A Zn atom (bonded to 5 O at 1.95 to 2.46 Å) in amorphous In-Ga-Zn oxide (In:Ga:Zn = 2:1:2) (defect-free, quenched sample 7) was studied in HSE06 on r2SCAN geometries (remark: such values missed their lab check; a learned potential made the glass), where its quadrupole coupling C_Q of ⁶⁷Zn equals 22.5 MHz.
Within DFT (r2SCAN), a Zn atom (bonded to 4 O; 3.14 Å from the defect) at an O vacancy holding one H (charge +1; as H on metal; the missing O was bonded to 4 Zn; nearest metals Zn at 1.8 Å, Zn at 1.9 Å, Zn at 2.6 Å, Zn at 2.7 Å and Zn at 3.1 Å) in amorphous Ga-Zn oxide (Ga:Zn = 1:5) (remark: such values missed their lab check; a learned potential made the glass) is found to have a quadrupole coupling C_Q of ⁶⁷Zn of 28.8 MHz and a field-gradient asymmetry η of 0.58.
Within DFT (r2SCAN), a Zn atom (bonded to 4 O; 2.79 Å from the defect) at interstitial H (charge -1; as H on metal; nearest metals Zn at 1.6 Å, Zn at 1.7 Å, Zn at 2.8 Å, Ga at 3.0 Å and Zn at 3.1 Å) in amorphous GaZnO_x (Ga/Zn = 2/1) (remark: such values missed their lab check; a learned potential made the glass; usually not the lowest form at this charge) is found to have a quadrupole coupling C_Q of ⁶⁷Zn of 19.4 MHz and a field-gradient asymmetry η of 0.69.
Within HSE06 on r2SCAN geometries, a Zn atom (bonded to 4 O; 3.12 Å from the defect) at interstitial H (charge -1; as a hydroxyl; nearest metals Zn at 2.4 Å, Zn at 2.4 Å, Zn at 2.5 Å, Zn at 2.6 Å and Zn at 2.6 Å) in amorphous InZnO_x (In/Zn = 1/5) (remark: such values missed their lab check; a learned potential made the glass; it may ionize in a larger cell; metals trap two of the electrons, and in HSE06 such forms are almost never as stable as charge +1; includes a lasting rearrangement of the glass) is found to have a quadrupole coupling C_Q of ⁶⁷Zn of -13.6 MHz.
A Zn atom (bonded to 4 O; 2.31 Å from the defect) at interstitial H (charge +1; as a hydroxyl; nearest metals Zn at 2.3 Å, Zn at 2.3 Å, Zn at 2.6 Å, Zn at 2.9 Å and In at 3.0 Å) in amorphous In-Zn oxide (In:Zn = 1:1) was studied in DFT (r2SCAN) (remark: such values missed their lab check; a learned potential made the glass), where its quadrupole coupling C_Q of ⁶⁷Zn equals -20.2 MHz and its field-gradient asymmetry η equals 0.71.
A Zn atom (bonded to 5 O; to 4 O without the defect; 3.59 Å from the defect) at interstitial H (charge -1; as H on metal; nearest metals Zn at 1.6 Å, Zn at 1.7 Å, Zn at 2.8 Å, Zn at 3.1 Å and Zn at 3.2 Å) in amorphous InZnO_x (In/Zn = 1/3) was studied in HSE06 on r2SCAN geometries (remark: such values missed their lab check; a learned potential made the glass; usually not the lowest form at this charge; includes a lasting rearrangement of the glass), where its quadrupole coupling C_Q of ⁶⁷Zn equals -26.2 MHz.
Within DFT (r2SCAN), a Zn atom (bonded to 4 O; 3.45 Å from the defect) at an O vacancy holding one H (charge +1; as H on metal; the missing O was bonded to 3 In and 2 Zn; nearest metals Zn at 1.9 Å, In at 2.1 Å, In at 2.5 Å, In at 2.7 Å and Zn at 2.7 Å) in amorphous InZnO_x (In/Zn = 1/2) (remark: such values missed their lab check; a learned potential made the glass) is found to have a quadrupole coupling C_Q of ⁶⁷Zn of 22.8 MHz and a field-gradient asymmetry η of 0.42.
Within DFT (r2SCAN), a Zn atom (bonded to 4 O; 2.97 Å from the defect) at interstitial H (charge -1; as a hydroxyl; nearest metals Zn at 2.2 Å, Zn at 2.4 Å, Ga at 2.4 Å, Zn at 2.7 Å and Zn at 2.8 Å) in amorphous indium gallium zinc oxide with an atomic ratio of In:Ga:Zn = 1:3:6 (remark: such values missed their lab check; a learned potential made the glass; metals trap two of the electrons, and in HSE06 such forms are almost never as stable as charge +1; includes a lasting rearrangement of the glass) is found to have a quadrupole coupling C_Q of ⁶⁷Zn of 28.3 MHz and a field-gradient asymmetry η of 0.17.